DFT results

one Zn atom on free-standing monolayer 1T-PtSe2 with one Pt vacancy was studied in HSE06+rVV10 on r²SCAN+rVV10 geometries (remark: not checked against measurements; may not be converged; a trap on the path costs more to leave; from below, a trap on the path costs more to leave; the highest hop lies on one face, not in the crossing; leaving the opening costs more), where its ΔE‡ for upward passage through the sheet, relative to the landing site on the lower face equals 1.85 eV. one N atom on free-standing graphene with a divacancy whose 4 rim atoms are replaced by O was studied in r²SCAN+rVV10 (remark: r2SCAN+rVV10 missed the one such barrier measured; bonds of the sheet break open), where its energy barrier from its landing spot through the sheet to the opposite side equals 2.03 eV, its transition-state energy for permeation relative to the free atom equals -0.11 eV, its E_TS for penetration relative to ½ N2 equals 4.66 eV and its E_TS for crossing the sheet vs an adatom on the pristine sheet equals 0.34 eV. one Sr atom on free-standing monolayer 1H-MoS2 with Nb in place of one Mo was studied in HSE06+rVV10 on r²SCAN+rVV10 geometries (remark: not checked against measurements), where its trans-sheet penetration energy barrier measured from the as-landed position equals 9.09 eV. Within r²SCAN+rVV10, one S atom on free-standing monolayer h-BN with a four-atom hole (one B and its three neighbours) (remark: r2SCAN+rVV10 missed the one such barrier measured; bonds of the sheet break open; only between two bound sites, not for getting free; leaving the opening costs more) is found to have an energy barrier from its landing spot through the sheet to the opposite side of 0.46 eV. Within RPBE on r²SCAN+rVV10 geometries, single Pb atom on S-deficient freestanding monolayer GaS, one S atom removed from the top surface (remark: not checked against measurements; assumes that the spin changes freely) is found to have an out-of-plane diffusion barrier across the sheet from the top side, from the landing site of 2.69 eV and a ΔE‡ for upward passage through the sheet, relative to the landing site on the lower face of 1.77 eV. Within rev-vdW-DF2 on r²SCAN+rVV10 geometries, one Cd atom on free-standing monolayer 1T-HfS2 with two S vacancies, one in each face and as close as they can be (remark: not checked against measurements) is found to have a trans-sheet penetration energy barrier measured from the as-landed position of 1.85 eV. one Zr atom on free-standing monolayer 1T-SnS2 with two S vacancies, one in each face and as close as they can be was studied in r²SCAN+rVV10 (remark: not checked against measurements; a trap on the path costs more to leave), where its trans-sheet penetration energy barrier measured from the as-landed position equals 1.72 eV. one Br atom on free-standing graphene with a divacancy whose 4 rim atoms are replaced by N and O in turn was studied in HSE06-D3(BJ) on r²SCAN+rVV10 geometries (remark: r2SCAN+rVV10 missed the one such barrier measured; bonds of the sheet break open; the atom probably desorbs more easily than it passes; partly strain, at r2SCAN+rVV10's lattice constant), where its energy barrier from its landing spot through the sheet to the opposite side equals 3.21 eV.